First-principles data

When a Cl atom (bonded to Si; one of 2 alike) of intact adsorbed SiCl4 on NH₂/H-terminated AlN(101̄0) (one NH₂ on each top-layer Al, one H on each top-layer N) (surface concentration Γ = 1.08 nm⁻²) is calculated with r²SCAN+rVV10, the bond length Cl-Si is 2.16 Å and the height above the adsorbate-free surface's top heavy atom is 2.9 Å.